Computed values

With r2SCAN with HSE06 band edges, we obtain for a Pd-for-Si substitution in GeSi3 (space group P-4m2) (ordered alloy, Wyckoff position 1c coordinated by 4 Si atoms at 2.36 Å on average) (remark: this method missed its lab check) a lowest value of q among the stable charge states of -1 e.
Calculations on interstitial F in WO3 (space group P21/c) with DD-RSH-CAM (remark: a lower state may be missing; this method missed its lab check) yield a lowest value of q among the stable charge states of -1 e.